First-principles data

compound, symmetry, theory, remark, excess enthalpy over a mechanical mixture of P2/m Ba4RhAsBr2 and P2/m Ba4RhAsCl2 [meV/atom]
Ba4RhAsBrCl, P2/m, sX-LDA, doubtful: it includes the strain energy of another functional's geometry, -2.586